Computed values

Crystal & Symmetry & Case & Functional & Remark & Calculated Eg^dir [eV] \\
\hline
CsSnF2Br & Cm & (010) surface, 7.1 Å film & GGA-PBEsol & - & 3.190 \\
ZrSnS₃Se & Pmn2₁ & - & r2SCAN+D3(BJ) & - & 0.863 \\
Sr₂Sn & - & slab cut parallel to the (001) plane, about 10 Å thick, with Ba for the outermost Sr & HISS & - & 0.482 \\
ordered Rb₀.₈K₀.₂F & I4/m & - & rev-vdW-DF2 & - & 5.541 \\
Cs3Ag2Cl3Br2 & I4/mmm & (100) surface, 5.1 Å film & HISS & - & 4.751 \\
BaIn4Ge2 & P42/mnm & (001) surface, 4.5 Å film & HSE & doubtful & 0.234 \\
Cs₂HgClBr₃(100) & Immm & 5.4 Å film & HSE & - & 3.606 \\
CaBi₂O₄ & Fdd2 & - & HISS+SOC & - & 2.004 \\
ZrTi2SnSe8 & P2/m & sheet, 2 layers & r2SCAN+D3(BJ) & doubtful: the gap is so narrow that the bands may be crossed or inverted & 0.375 \\
CdZn₂STe₂(112̄0) & P3m1 & 6.4 Å film & HSE & - & 2.559 \\
BaGaGeH & P3m1 & (11-20) surface, 6.5 Å film & HSE & - & 0.909 \\
Zn2OS & I-42d & (110) surface, 8.7 Å film & optB86b-vdW & - & 1.588 \\